DFT results

- cubic diamond (C), Cr on a lattice site (CrC), defect charge +1, spin magnetic moment 1 μ$_B$: r²SCAN (remark: rough, as its electronic state depends on the k-points) Cr–C distance to the 4 nearest C neighbors 1.78 Å